DFT results

Si-N hydrolysis in Si(NHSiH3)(OSiH3)(OH)-NHSiH3 (SiON cluster model, aqueous, H3PO4-assisted), 3 further explicit waters, etchant at 1 mol/L, associative path
functional: PBE0-D3(BJ)/SMD//B3LYP-D4
remark: this method missed its lab check
Gibbs energy of the reactant complex relative to the separated reactants (25 °C): 19.1 kJ/mol
Gibbs energy of the first transition state relative to the separated reactants (Si-O forms, 25 °C): 51.5 kJ/mol
Gibbs energy of the first intermediate relative to the separated reactants (adduct, 25 °C): 36.0 kJ/mol
Gibbs energy of the second intermediate relative to the separated reactants (adduct, 25 °C): 27.0 kJ/mol
Gibbs energy of the third transition state relative to the separated reactants (Si-N breaks, 25 °C): 37.2 kJ/mol
Gibbs energy of the product complex relative to the separated reactants (25 °C): -34.3 kJ/mol

chain-C6(ad) → 2 CCC(ad) on rhodium (111), chain-C6: a chain of bare carbon atoms
functional: harmonic transition-state theory on optB88-vdW//rev-vdW-DF2
remark: the same calculation in rev-vdW-DF2 missed its lab check on barriers; the surface itself rearranges
log10 of the forward rate constant in s⁻¹ (200 °C): -5.0
log10 of the forward rate constant in s⁻¹ (300 °C): -2.1
log10 of the forward rate constant in s⁻¹ (400 °C): 0.0
log10 of the backward rate constant in s⁻¹ (300 °C, per site at unit coverages): 1.7

gaseous Co(CO)2(NO)(CNMe), name: dicarbonyl(methyl isocyanide)(nitrosyl)cobalt
functional: ωB97M-V without VV10//ωB97X-D3(BJ)
remark: spin-contaminated
dipole moment: 6.24 D

AlMe2Cl adsorbed on bare tetragonal SrTiO3(001), SrO-ended, coverage 0.83 per nm², intact
functional: rev-vdW-DF2//r2SCAN+rVV10
remark: not checked against measurements; the real surface's reconstruction is left out; counts from the monomer, though the vapour can be largely dimers
adsorption energy (negative if bound): -3.27 eV

Al-terminated θ-CuAl2(110) with 4.3 O atoms per nm², deposited at random and annealed, mean of 2 samples, cut with its top layer 1.35 Å above the next (Al) layer, termination variant 1, 163 Å² surface cell
functional: PBEsol + Boltzmann transport
remark: the same calculation in r2SCAN missed its lab check on pure metals
diffuseness 1 - p of electron scattering (share of drift momentum lost, 0 if specular): 0.854
added resistivity times thickness per surface of a thick film (averaged over current directions): 10.67 μΩ cm nm
added resistivity times thickness per surface of a thick film (current along [001]): 9.85 μΩ cm nm
added resistivity times thickness per surface of a thick film (current along [1-10]): 11.48 μΩ cm nm

low-density a-InGaZnO4 (ρ = 4.75 g/cm³), O atom (bonded to 1 In and 2 Zn; 2.84 Å from the defect) at an O vacancy holding one H (charge -1; as H on metal; the missing O was bonded to 1 Ga and 2 Zn; nearest metals Ga at 1.8 Å, Zn at 2.3 Å, Zn at 2.7 Å, In at 3.1 Å and Ga at 3.8 Å)
functional: HSE06 on r2SCAN geometries
remark: such values missed their lab check; a learned potential made the glass; metals trap two of the electrons, and in HSE06 such forms are almost never as stable as charge +1
quadrupole coupling C_Q of ¹⁷O: 5.56 MHz

rutile TiO2 with 2 Ti replaced by Y and 2 interstitial lithium in a supercell of 8 formula units, lowest arrangement found, stress-free, space group Ima2
functional: r2SCAN+rVV10
remark: not checked against measurements
mean bond length of Ti: 1.918 Å
shortest bond of Ti: 1.770 Å
effective coordination number of Ti: 4.9
largest displacement of Ti from its ideal site: 0.46 Å
mean bond length of Y: 2.240 Å
shortest bond of Y: 2.206 Å

wurtzite gallium(III) nitride (P63mc), H interstitial paired with Sc at the Ga position, charge -1, Cs symmetry
functional: RPBE at r2SCAN's lattice
mean distance from H to 2 Ga neighbours (for the defect's H): 1.866 Å

wurtzite Al0.67Sc0.33N with Zn on 6.25% of the cation sites and compensating vacancies on 2.08% of the N sites, stress-free, one quasi-random Al29Sc16Zn3N47 cell
functional: r2SCAN+rVV10
density: 3.505 g/cm³
effective polar phonon frequency (perpendicular to c): 597 cm-1
effective polar phonon frequency (along c): 479 cm-1

clean Pt(111), reaction MoCl5 → MoCl4* + Cl* at a full inhibitor layer of trimethoxy(propyl)silane (bound by Si(nPr)(OMe)3 → SiC6H15O3* + ½ H2; 1.8 per nm²), 1.67 nm² cell
functional: rev-vdW-DF2//r2SCAN+rVV10
remark: not checked against measurements; its electronic state is in doubt; the inhibitors move aside, over an unknown barrier
reaction energy (from the separated reactants to the adsorbed products): -1.61 eV

SiCl3OH adsorbate on a Mo/Si-terminated (110) slab of tetragonal MoSi2
functional: rev-vdW-DF2
shortest bond from adsorbate Si to surface Si: 2.43 Å
shortest bond from adsorbate Cl to surface Mo: 2.54 Å
O-H bond length within the adsorbate: 0.97 Å
O-Si bond length within the adsorbate: 1.65 Å
longest Si-Cl bond length within the adsorbate: 2.48 Å

gas-phase reaction Co(Me-amd)2 → Co(CH3NC(CH3)N)(Me-amd) + CH3, Me-amd: N,N'-dimethylacetamidinate
functional: r2SCAN-D4//PBE0-D3(BJ)
remark: not checked against measurements; a ground state's spin is unsure
reaction enthalpy at 298 K: 242.7 kJ/mol

solid Zn(C14H28N3OS)2 (C14H28N3OS has SMILES CC(C)N(C(=O)N=C([S-])N(C(C)C)C(C)C)C(C)C), molecular crystal, space group P21, 2 formula units per primitive cell
functional: r2SCAN+rVV10//rev-vdW-DF2
remark: the same calculation in rev-vdW-DF2 missed its lab check on differences between like compounds; melting and decomposition are ignored; a very soft mode may overstate the entropy and pressure
log10 of the vapor pressure in Pa (25 °C): -11.9
log10 of the vapor pressure in Pa (200 °C): 0.0
log10 of the vapor pressure in Pa (250 °C): 1.9
log10 of the vapor pressure in Pa (300 °C): 3.4
sublimation temperature at a vapor pressure of 1 Torr: 531 K

O2 molecule at an interstitial site in amorphous InGaZnO with an In:Ga:Zn ratio of 2:1:1, Fermi level at the conduction band minimum, against O2 gas
functional: r2SCAN
remark: a learned potential made the glass; not checked against measurements, and a related check on crystals missed; without dispersion
standard deviation over sites beside voids of the formation energy (charge 0): 0.49 eV
standard deviation over sites beside voids of the formation energy (charge -1): 0.28 eV
standard deviation over sites beside voids of the formation energy (charge -2): 0.29 eV

rutile-structured TiO2 with Ti-site Ge substitution (4 in 8 f.u.), one quasi-random cell, stress-free, space group Cm
functional: LDA
remark: not checked against measurements
computed band gap: 1.49 eV

an adlayer of dmap on Si-terminated NiSi2(111), 1.54 nm² cell, dmap: 1-dimethylamino-2-propoxide
functional: r2SCAN+rVV10//rev-vdW-DF2
remark: not checked against measurements; the surface itself rearranges; a forced packing, past saturation
mean formation energy per adsorbate (5.2 per nm², against CH4(g), H2O(g), NH3(g) and H2(g)): 4.73 eV
mean formation energy per adsorbate (5.9 per nm², against CH4(g), H2O(g), NH3(g) and H2(g)): 5.66 eV

free pair of neutral palladium and gold atoms, lowest electronic state found, head-on collision, by centre-of-mass energy
functional: scalar-relativistic Hartree-Fock
remark: not checked against measurements
distance of closest approach (at 1 eV): 2.133 Å
distance of closest approach (at 3 eV): 1.996 Å
distance of closest approach (at 10 eV): 1.774 Å
distance of closest approach (at 30 eV): 1.529 Å
distance of closest approach (at 100 eV): 1.238 Å
distance of closest approach (at 300 eV): 0.986 Å

alpha-quartz GeO2 (P3121), N on O's site, charge 0, spin 1/2, about C1 symmetry, nucleus: O with 2 Ge at 1.74 to 1.75 Å, 2.89 Å from the atom with the most spin
functional: r2SCAN on HSE06 geometries
quadrupole coupling eQVzz/h of ¹⁷O: -7.23 MHz
net spin on the atom (in its Voronoi cell): 0.025 electrons

alpha-quartz SiO2 (P3221), As on Si's site next to a vacancy of Si, charge 0, spin 1/2, about C1 symmetry, nucleus: Si with 4 O at 1.60 to 1.69 Å, 2.44 Å from the atom with the most spin
functional: HSE06
remark: the isotropic part lacks core polarization
isotropic ²⁹Si hyperfine coupling a: 9.63 MHz
axial ²⁹Si hyperfine coupling b (A∥ = a + 2b): 0.71 MHz

the gas-phase ligand exchange InF3 + Zn(C2H5)2 → In(C2H5)F2 + Zn(C2H5)F
functional: ωB97X-D3(BJ)
reaction entropy at 298 K and 1 bar: 5.3 J/(mol K)
zero-point contribution to the reaction enthalpy: 3.0 kJ/mol

NbAs (niobium arsenide) (I41md), freestanding 0.59-nm-thick (001)-oriented thin film, 4 atomic layers, unlike faces with the top one Nb-terminated, with 8.3 F atoms/nm² adsorbed in an ordered layer on the top face, 300 K, current along the less conductive in-plane <100> axis
functional: PBEsol on rescaled r2SCAN geometries
remark: not checked against measurements; functionals differ widely on its moments
ballistic conductance per width: 1.84 G₀/nm
ballistic conductance per cross-sectional area: 0.244 ×10¹⁵ S/m²
ratio to the bulk's ballistic conductance per area: 4.49
ratio to the bulk's conductivity (at the same constant relaxation time): 1.62
ratio to the clean film's ballistic conductance (along the same crystal direction): 0.389

AlNi2Ta (Fm-3m)
functional: r2SCAN+SOC
remark: not checked against measurements; the lattice has imaginary phonons at 295 K in one or more functionals
product ρλ of resistivity and mean free path (constant mean free path): 12.0 ×10⁻¹⁶ Ω m²

an O vacancy with added S near the interface of amorphous SiO2 on amorphous InGaZnO4 (model 2), 0.5 Å into the amorphous InGaZnO4 from interface 2
functional: HSE06
remark: one site in one model; the defect moves or rebonds away from this site; a lower structure may be missing; not checked against measurements
passivation reaction energy (negative if exothermic) exchanging atoms with orthorhombic S8 (Fermi level at mid-gap of amorphous InGaZnO4): 2.19 eV
passivation reaction energy (negative if exothermic) from H2S, releasing H2 (Fermi level at mid-gap of amorphous InGaZnO4): 2.61 eV

bare Ru(0001), reaction Ru(EtCp)(NC4H4) → C11H12NRu* + H* (by C-H scission; Ru(EtCp)(NC4H4) = (ethylcyclopentadienyl)(pyrrolyl)ruthenium), 1.01 nm² cell
functional: RPBE//r2SCAN+rVV10
remark: r2SCAN+rVV10 missed its lab check on barriers; crowded by its periodic images; the adsorbed molecule has a nearly broken bond
activation barrier (from the adsorbed state): 0.98 eV